Compound & Space group & Case & Method & Remark & Isotropic ²⁷Al hyperfine coupling a [MHz] & Axial ²⁷Al hyperfine coupling b (A∥ = a + 2b) [MHz] \\
\hline
alpha-Al2O3 & R-3c & Ga on Al's site next to Hf on Al's site, charge 0, spin 1/2, about C3 symmetry, nucleus: Al with 6 O at 1.84 to 1.99 Å, 3.37 Å from the atom with the most spin, mean of 3 alike & DD-PBE0 on HSE06 geometries & this charge is never the stable one; the isotropic part lacks core polarization & 3.73 & 0.45 \\
wurtzite AlN & No. 186 & N–Si complex ($\mathrm{N_{i}}$–$\mathrm{Si_{Al}}$), charge +1, spin 1/2, about Cs symmetry, nucleus: Al with 4 N at 1.86 to 1.88 Å, 2.9 Å from the atom with the most spin & PBEsol on HSE06 geometries & the isotropic part lacks core polarization & -11.3 & 0.49 \\